{"formula": "Cd₂RuH₆", "sg": "#148", "xc": "G0W0 from r2SCAN", "computed difference between the direct and fundamental G0W0 band gaps without excitonic effects [eV]": 0.20}
{"formula": "AgBa₂F₇", "sg": "#12", "xc": "G0W0 from r2SCAN", "computed difference between the direct and fundamental G0W0 band gaps without excitonic effects [eV]": 0.01}
{"formula": "Al₆Sr₄O₁₁Te", "sg": "#8", "xc": "G0W0 from r2SCAN", "computed difference between the direct and fundamental G0W0 band gaps without excitonic effects [eV]": 0.41}
{"formula": "CsAs₄O₆Cl", "sg": "#191", "xc": "G0W0 from r2SCAN", "computed difference between the direct and fundamental G0W0 band gaps without excitonic effects [eV]": 0.08}
{"formula": "ScSBr", "sg": "#59", "xc": "G0W0 from r2SCAN", "computed difference between the direct and fundamental G0W0 band gaps without excitonic effects [eV]": 0.03}
{"formula": "Al₂CaSe₄", "sg": "#66", "xc": "G0W0 from r2SCAN", "computed difference between the direct and fundamental G0W0 band gaps without excitonic effects [eV]": 0.09}
{"formula": "Be₂MgP₂", "sg": "#164", "xc": "G0W0 from r2SCAN", "computed difference between the direct and fundamental G0W0 band gaps without excitonic effects [eV]": 2.06}
{"formula": "RbPbCO₃F", "sg": "#187", "xc": "G0W0 from r2SCAN", "computed difference between the direct and fundamental G0W0 band gaps without excitonic effects [eV]": 0.46}
{"formula": "YKO₂", "sg": "#194", "xc": "G0W0 from r2SCAN", "computed difference between the direct and fundamental G0W0 band gaps without excitonic effects [eV]": 0.00}
{"formula": "corundum-type Ta₂Mg₄O₉", "sg": "#165", "xc": "G0W0 from r2SCAN", "computed difference between the direct and fundamental G0W0 band gaps without excitonic effects [eV]": 0.00}
{"formula": "AgBa₂KO₄", "sg": "#139", "xc": "G0W0 from r2SCAN", "computed difference between the direct and fundamental G0W0 band gaps without excitonic effects [eV]": 0.00}
{"formula": "RbGeCl₃", "sg": "#11", "xc": "G0W0 from r2SCAN", "computed difference between the direct and fundamental G0W0 band gaps without excitonic effects [eV]": 0.01}